Calculated properties

gas-phase abstraction reaction of TiCl₄ with GeH₃ to give TiCl₃ and GeH₃Cl | ωB97X-D3(BJ) | reaction entropy ΔSr (298 K, 1 bar): 17.2 J/(mol K) | ZPE contribution to the enthalpy of reaction: 6.4 kJ/mol
metathesis reaction Ti(CH₃)Cl₃ + SiH(CH₃)₃ → TiHCl₃ + Si(CH₃)₄ in the gas phase | ωB97X-D3(BJ) | reaction entropy ΔSr (298 K, 1 bar): -14.1 J/(mol K) | ZPE contribution to the enthalpy of reaction: -0.1 kJ/mol
metathesis reaction In(CH₃)₂F + Al(CH₃)₃ → In(CH₃)₃ + Al(CH₃)₂F in the gas phase | ωB97X-D3(BJ) | reaction entropy ΔSr (298 K, 1 bar): 13.3 J/(mol K) | ZPE contribution to the enthalpy of reaction: 0.2 kJ/mol
reaction of GaClF₂ with HCl to form GaCl₂F and HF in the gas phase | ωB97X-D3(BJ) | reaction entropy ΔSr (298 K, 1 bar): -2.7 J/(mol K) | ZPE contribution to the enthalpy of reaction: 4.5 kJ/mol